When AgBa2CuGe6 (Amm2, orthorhombic) is calculated with vdW-DF-cx (remark: doubtful: it includes the strain energy of another functional's geometry), the mixing enthalpy with respect to I4mm BaCuGe3 and I4mm BaAgGe3 is -1.616 meV/atom.